Simulation summary

AgBSeS [Cc]
functional: HSE06
remark: doubtful: it relaxed to a cell whose proportions differ from the given one's by over 8%
hole effective mass (harmonic mean over directions): 0.965 m_0

Ag2TeF6 [R-3]
functional: r²SCAN+D3(BJ)
remark: doubtful
hole effective mass (harmonic mean over directions): 6.012 m_0